Calculated properties

compound & space group & system & functional & result \\
\hline
MnCoPtAl & F-43m & (110) surface, 4.2 Å film & GAM & N(E) within ~0.2 eV of EF 1.107 states/eV per atom; largest local spin magnetic moment μ_spin 4.025 μB \\
TiNbSb & P4/nmm & (100) face, 8.8 Å film & LDA & N(E) within ~0.2 eV of EF 1.002 states/eV per atom \\